{"compound": "amorphous Ga₂O₃", "system": "12 O atoms (those within 4 Å of the defect) at an O vacancy (charge 0; the missing O was bonded to 3 Ga; nearest metals Ga at 1.4 Å, Ga at 1.7 Å, Ga at 2.3 Å, Ga at 3.0 Å and Ga at 3.6 Å)", "method": "r²SCAN", "remark": "not checked against measurements; a learned potential made the glass", "mean initial-state O 1s binding-energy shift (relative to the same atoms without the defect) [eV]": -0.01}
{"compound": "reaction H2* → 2 H* on Si-terminated PtSi(011) (axes b < a < c) precovered with 15.8 Si per nm²", "system": "A = 1.58 nm²", "method": "RPBE//rev-vdW-DF2", "remark": "the search may have missed a lower arrangement of the layer", "activation barrier from the adsorbed reactant [eV]": 0.77, "energy of the transition state relative to the gas-phase reactant [eV]": 0.80}
{"compound": "tantalum monocarbide (TaC)", "space_group": "#225", "system": "P interstitial (Pᵢ), P on the C site with the host atom pushed off it, p(PH₃) = p(H₂) = 1 bar, assuming no compound formation", "method": "r2SCAN+rVV10 on rescaled r2SCAN geometries", "remark": "not checked against measurements; the small cell strains the interstitial, raising its energy", "log10 of the solubility in P atoms per host atom (100 °C)": -92.7, "log10 of the solubility in P atoms per host atom (400 °C)": -50.7, "log10 of the solubility in P atoms per host atom (800 °C)": -31.1}
{"compound": "Si(100)-(2×1):F with one F on each dimer atom", "system": "etch step (*Si)2(*SiF)SiF + F(g) → (*Si)(*SiF)SiF2 + *Si• (F• breaking the Si-Si back bond), cell area 1.18 nm²", "method": "rev-vdW-DF2//r2SCAN+rVV10", "remark": "not checked against measurements; the path was followed in a higher electronic state", "reaction energy (from the separated reactants to the product) [eV]": -3.83}
{"compound": "the reaction Ir(CH2CHCH2)3* → Ir(CH2CHCH2)2(CH2CHCH)* + H* on Ir(111) precovered with 7.4 O per nm²", "system": "1.61 nm² cell", "method": "harmonic transition-state theory on r2SCAN+rVV10//rev-vdW-DF2", "remark": "the same calculation in rev-vdW-DF2 missed its lab check on clean surfaces' barriers; the barrier may be too low, as DFT didn't follow the whole path; any barrier to entering the layer is left out; may be too fast, as any rise to the separated fragments isn't counted", "log10 of the reaction probability per collision from the gas (300 °C, if the layer doesn't block it)": 0.0}
{"compound": "amorphous Ga-Zn oxide (Ga:Zn = 2:1)", "system": "O atom (bonded to 1 Ga and 2 Zn; 2.75 Å from the defect) at interstitial H (charge +1; as a hydroxyl; nearest metals Ga at 2.3 Å, Zn at 2.6 Å, Zn at 2.6 Å, Ga at 3.1 Å and Zn at 3.1 Å)", "method": "HSE06 on r2SCAN geometries", "remark": "such values missed their lab check; a learned potential made the glass", "quadrupole coupling C_Q of ¹⁷O [MHz]": -5.56}
{"compound": "H-decorated O vacancy near the interface of amorphous HfO₂ on amorphous Al₂O₃", "system": "1.9 Å into the a-Al₂O₃ from interface 1", "method": "HISS", "remark": "one site in one model; not checked against measurements", "binding energy (positive if bound) relative to a free H atom (charge +1 before and after) [eV]": 3.99, "binding energy (positive if bound) relative to a free H atom (Fermi level at the CBM of amorphous HfO2) [eV]": 1.77}
{"compound": "[11̄0]-axis Σ11 (332) symmetric tilt CSL boundary with nickel solute atoms in body-centred cubic molybdenum", "system": "on Mo sites, solute coverage 1.07 atoms/nm²", "method": "r2SCAN + Landauer transport", "remark": "this method missed its lab check on pure metals' clean boundaries; may not be converged", "specific resistance added to the clean boundary's [fΩ m²]": -0.077, "specific resistance [fΩ m²]": 0.837, "mean electron reflection probability [%]": 50.2, "Landauer conductance per area [×10¹⁵ S/m²]": 0.5995}
{"compound": "reaction Me-amd* → CH3CNCH3* + CH3N* on Al-terminated NiAl(100)", "system": "Me-amd: N,N'-dimethylacetamidinate", "method": "optB88-vdW//rev-vdW-DF2", "remark": "not checked against measurements", "reaction energy (each species adsorbed separately) [eV]": -0.37}
{"compound": "indium gallium oxide (amorphous, 2 In per 1 Ga)", "system": "O atom (neighbours Ga at 2.00 Å (which has 5 O), In at 2.03 Å (5 O), In at 2.22 Å (6 O); 2.71 Å from the defect) at an O vacancy (charge 0; the missing O was bonded to 2 In and 1 Ga; nearest metals In at 1.7 Å, Ga at 1.9 Å, In at 2.4 Å, In at 3.4 Å and In at 3.4 Å), 1 eV smearing, energy calibration from the experimental ZnO peak position", "method": "r2SCAN with a full core hole", "remark": "not checked against measurements; a learned potential made the glass; it may ionize in a larger cell", "peak cross-section of the O K-edge absorption (1st of 3 peaks) [Mb]": 0.76, "peak cross-section of the O K-edge absorption (2nd of 3 peaks) [Mb]": 0.97, "peak cross-section of the O K-edge absorption (3rd of 3 peaks) [Mb]": 0.29}
{"compound": "monoclinic HfO2", "space_group": "P21/c", "system": "In on Hf's site next to interstitial Li, charge -1, spin 1/2, about C1 symmetry, nucleus: Hf with 7 O at 2.07 to 2.24 Å and 1 Li at 2.53 Å, with the most spin", "method": "DD-PBE0 on HSE06 geometries", "remark": "hardly checked against measurements for such a metal; this charge is never the stable one; the orbital term is left out, and may be large; the isotropic part lacks core polarization", "isotropic ¹⁷⁷Hf hyperfine coupling a [MHz]": -25.4, "axial ¹⁷⁷Hf hyperfine coupling b (A∥ = a + 2b) [MHz]": 7.93}
{"compound": "(111) face of germanium capped with fluorine atoms", "system": "reaction H(g) + F* → HF(g) (abstraction by a radical) at a surface Ge atom, surface supercell of 1.25 nm²", "method": "transition-state theory on RPBE//r2SCAN+rVV10", "remark": "r2SCAN+rVV10 missed its lab check on barriers", "log10 of the rate of crossing the barrier in s⁻¹ (from the gas at 1 Torr, per free site, 300 °C)": 3.6, "log10 of the rate of crossing the barrier in s⁻¹ (from the gas at 1 Torr, per free site, 400 °C)": 4.0, "log10 of the rate of crossing the barrier in s⁻¹ (from the gas at 1 Torr, per free site, 500 °C)": 4.3}
{"compound": "reaction (Cp)* → cyclo[CCHCHCHCH]* + H* on Al-terminated RuAl(100) precovered with 3.7 I per nm²", "system": "A = 1.07 nm²", "method": "harmonic transition-state theory on RPBE//rev-vdW-DF2", "log10 of the forward rate constant in s⁻¹ (200 °C)": -8.4, "log10 of the forward rate constant in s⁻¹ (300 °C)": -4.7, "log10 of the forward rate constant in s⁻¹ (400 °C)": -2.0, "log10 of the backward rate constant in s⁻¹ (300 °C, per site at unit coverages)": 0.9}
{"compound": "indium zinc oxide (amorphous, 1 In per 5 Zn)", "system": "O atom (bonded to 1 In and 3 Zn; 3.19 Å from the defect) at an O vacancy holding one H (charge +1; as H on metal; the missing O was bonded to 1 In and 3 Zn; nearest metals Zn at 2.1 Å, Zn at 2.2 Å, Zn at 2.4 Å, In at 2.4 Å and Zn at 3.1 Å)", "method": "r²SCAN", "remark": "such values missed their lab check; a learned potential made the glass; the sign means little, as η is near 1", "quadrupole coupling C_Q of ¹⁷O [MHz]": 1.69, "field-gradient asymmetry η": 0.93}
{"compound": "SiO₂-on-silicon system with (111) substrate orientation", "system": "Si atom (bonded to 4 O at 1.59 to 1.65 Å; 4.0 Å from the defect's centre; 2.2 Å into the amorphous SiO2 from the interface) at an O dangling bond (backed by one Si) (charge +1; 4.2 Å into the amorphous SiO2 from the interface) in a stack", "method": "HSE06 ΔSCF", "remark": "atoms' shifts narrowly missed their lab check; one small model of the interface; atoms move off their sites; the defect has rebonded away from its first site; the frozen core made Si's shifts 12% too large in test molecules; not converged with the cell's size", "core-level Si 2p binding-energy shift (relative to the same atom without the defect) [eV]": 0.43}
{"compound": "Ni2Al3", "space_group": "P-3m1", "system": "(10-10) surface, D513 structure, 17.3 Å slab, cut between atomic planes 1.16 Å apart, with Al outermost on one side and Ni and Al on the other, reconstructed in a cell of 6.30 × 6.30 Å at 101°, on the side cut with Al outermost, for the Ni atom 1.05 Å below the outermost atom", "method": "r²SCAN", "Bader charge [e]": -2.79, "shortest Ni-Al distance [Å]": 2.29}